| formula | system | theory | remark | result |
|---|---|---|---|---|
| gaseous In(O)Me | name: methyloxoindium | r2SCAN-D4//ωB97X-D3(BJ) | not checked against measurements | vertical ionization energy 8.78 eV; adiabatic ionization energy 8.49 eV; adiabatic electron affinity 0.88 eV; anion vertical detachment energy 1.71 eV |
| gaseous SiF2Br2 | name: dibromodifluorosilane | r2SCAN-D4//ωB97X-D3(BJ) | this method's mean absolute error is over its lab check's limit | vertical ionization energy 10.94 eV |
| gaseous HfCl(NMe2)2 | name: chlorobis(dimethylamido)hafnium | PBE0-D3(BJ)//ωB97X-D3(BJ) | not checked against measurements | vertical ionization energy 6.17 eV; adiabatic ionization energy 5.97 eV; vertical electron affinity 0.29 eV; adiabatic electron affinity 0.35 eV; anion vertical detachment energy 0.52 eV |
| gaseous BF2(OH2) | name: aquadifluoroboron | ωB97M-V//ωB97X-D3(BJ) | not checked against measurements | vertical ionization energy 7.93 eV; adiabatic ionization energy 5.61 eV; vertical electron affinity 0.14 eV; adiabatic electron affinity (the anion is in loosely held pieces) 1.65 eV; anion vertical detachment energy (the anion is in loosely held pieces) 2.43 eV |
| gaseous HfCpBr2 | name: dibromo(cyclopentadienyl)hafnium | PBE0-D3(BJ)//ωB97X-D3(BJ) | not checked against measurements | vertical ionization energy 6.76 eV; adiabatic ionization energy 6.67 eV; vertical electron affinity 0.62 eV |
| gaseous GeMeCl | name: chloro(methyl)germanium | r2SCAN-D4//ωB97X-D3(BJ) | not checked against measurements | vertical ionization energy 8.95 eV; adiabatic ionization energy 8.63 eV; vertical electron affinity 0.94 eV; adiabatic electron affinity 1.13 eV; anion vertical detachment energy 1.26 eV |
| gaseous CI4 | name: tetraiodomethane | ωB97M-V//ωB97X-D3(BJ) | - | vertical ionization energy 9.11 eV |
| gaseous Sn(OMe) | name: methoxotin | B2GP-PLYP-D3(BJ)//ωB97X-D3(BJ) | not checked against measurements | vertical ionization energy 6.67 eV; adiabatic ionization energy 6.34 eV; vertical electron affinity 0.72 eV; adiabatic electron affinity 0.87 eV; anion vertical detachment energy 0.96 eV |
| gaseous W(CO)2(PH3) | name: dicarbonyl(phosphine)tungsten | B2GP-PLYP-D3(BJ)//ωB97X-D3(BJ) | not checked against measurements | vertical ionization energy 7.43 eV; vertical electron affinity 1.39 eV; adiabatic electron affinity 1.49 eV; anion vertical detachment energy 1.51 eV |
| gaseous PbCl2 | name: lead dichloride | B2GP-PLYP-D3(BJ)//ωB97X-D3(BJ) | not checked against measurements | vertical ionization energy 10.41 eV; adiabatic ionization energy 9.95 eV; vertical electron affinity 1.48 eV; adiabatic electron affinity 1.74 eV; anion vertical detachment energy 1.90 eV |
| gaseous SiH3(CH2tBu) | name: (neopentyl)silane | CCSD(T)//ωB97X-D3(BJ) | not checked against measurements | vertical ionization energy 10.56 eV; adiabatic ionization energy 9.55 eV |
| gaseous COS | name: carbonyl sulfide | ωB97M-V//ωB97X-D3(BJ) | - | vertical ionization energy 11.21 eV; adiabatic ionization energy 11.07 eV |
| gaseous SnMe3(dmae) | name: (2-dimethylaminoethoxo)trimethyltin | r2SCAN-D4//ωB97X-D3(BJ) | not checked against measurements | vertical ionization energy 7.68 eV; adiabatic ionization energy 6.84 eV |
| gaseous W(CO)3(N2) | name: tricarbonyl(dinitrogen)tungsten | ωB97M-V//ωB97X-D3(BJ) | not checked against measurements; far from the other functionals | vertical ionization energy 7.75 eV; adiabatic ionization energy 7.61 eV |
| gaseous BiCl3 | name: bismuth trichloride | CCSD(T)//ωB97X-D3(BJ) | not checked against measurements | vertical ionization energy 10.82 eV; adiabatic ionization energy 10.56 eV; vertical electron affinity 1.31 eV; adiabatic electron affinity 2.28 eV; anion vertical detachment energy 3.81 eV |
| gaseous HfOCl | name: chlorooxohafnium | ωB97M-V//ωB97X-D3(BJ) | not checked against measurements | vertical ionization energy 7.77 eV; adiabatic ionization energy 7.64 eV; vertical electron affinity 1.93 eV; adiabatic electron affinity 2.00 eV; anion vertical detachment energy 2.10 eV |
| gaseous RuClBr2 | name: dibromochlororuthenium | PBE0-D3(BJ)//ωB97X-D3(BJ) | not checked against measurements | vertical ionization energy 9.21 eV; vertical electron affinity 2.97 eV; adiabatic electron affinity 3.62 eV; anion vertical detachment energy 4.00 eV |
| gaseous WCl2(NH2) | name: amidodichlorotungsten | r2SCAN-D4//ωB97X-D3(BJ) | not checked against measurements | vertical ionization energy 7.81 eV; vertical electron affinity 0.87 eV |
| gaseous CuBr | name: copper monobromide | B2GP-PLYP-D3(BJ)//ωB97X-D3(BJ) | includes a large, rough spin-orbit shift | vertical ionization energy 9.55 eV |
| gaseous TiCl2(OtBu) | name: (tert-butoxo)dichlorotitanium | PBE0-D3(BJ)//ωB97X-D3(BJ) | not checked against measurements | vertical ionization energy 8.18 eV; adiabatic ionization energy 7.86 eV; vertical electron affinity 0.77 eV; adiabatic electron affinity 1.27 eV; anion vertical detachment energy 1.75 eV |
| gaseous Si(CH2Ph)F3 | name: (benzyl)trifluorosilane | r2SCAN-D4//ωB97X-D3(BJ) | not checked against measurements | vertical ionization energy 8.90 eV; adiabatic ionization energy 8.60 eV |
| gaseous SiF(NMe2)3 | name: tris(dimethylamino)fluorosilane | B2GP-PLYP-D3(BJ)//ωB97X-D3(BJ) | not checked against measurements | vertical ionization energy 8.37 eV; adiabatic ionization energy 7.45 eV |
| gaseous Ir(PMe3) | name: (trimethylphosphine)iridium | CCSD(T)//ωB97X-D3(BJ) | not checked against measurements | vertical ionization energy 6.98 eV; adiabatic ionization energy 6.83 eV |
| gaseous Ge(OH)(dmamp) | name: (1-dimethylamino-2-methyl-2-propoxo)(hydroxo)germanium | ωB97M-V//ωB97X-D3(BJ) | not checked against measurements | vertical ionization energy 8.26 eV; adiabatic ionization energy 7.58 eV |
| gaseous SiHFI | name: fluoroiodosilyl radical | PBE0-D3(BJ)//ωB97X-D3(BJ) | not checked against measurements | vertical ionization energy 8.79 eV; vertical electron affinity 1.43 eV; adiabatic electron affinity 2.26 eV; anion vertical detachment energy 2.84 eV |
| gaseous InFI2 | name: fluorodiiodoindium | B2GP-PLYP-D3(BJ)//ωB97X-D3(BJ) | not checked against measurements | vertical ionization energy 9.99 eV; adiabatic ionization energy 9.70 eV; adiabatic electron affinity 2.38 eV |
| gaseous CI3 | name: triiodomethyl radical | r2SCAN-D4//ωB97X-D3(BJ) | not checked against measurements | vertical ionization energy 7.41 eV; vertical electron affinity 1.12 eV; adiabatic electron affinity 2.41 eV; anion vertical detachment energy 3.03 eV |
| gaseous TiCl(OH)3 | name: chlorotrihydroxotitanium | r2SCAN-D4//ωB97X-D3(BJ) | not checked against measurements | vertical ionization energy 10.59 eV; adiabatic ionization energy 10.28 eV; vertical electron affinity 0.09 eV; adiabatic electron affinity 0.74 eV; anion vertical detachment energy 1.42 eV |
| gaseous Se(vinyl)2 | name: divinylselenium | CCSD(T)//ωB97X-D3(BJ) | not checked against measurements | vertical ionization energy 8.24 eV; adiabatic ionization energy 7.99 eV |
| gaseous Ti(NH2)2(NMe2)2 | name: diamidobis(dimethylamido)titanium | PBE0-D3(BJ)//ωB97X-D3(BJ) | not checked against measurements | vertical ionization energy 7.53 eV; adiabatic ionization energy 6.79 eV; adiabatic electron affinity 0.25 eV; anion vertical detachment energy 0.80 eV |
| gaseous AcOtBu | name: tert-butyl acetate | PBE0-D3(BJ)//ωB97X-D3(BJ) | - | vertical ionization energy 9.67 eV; adiabatic ionization energy 9.34 eV |
| gaseous Ti(SH) | name: (sulfanyl)titanium | CCSD(T)//ωB97X-D3(BJ) | not checked against measurements; not a one-electron transition, so may not be a spectrum's first strong band | vertical ionization energy 6.71 eV |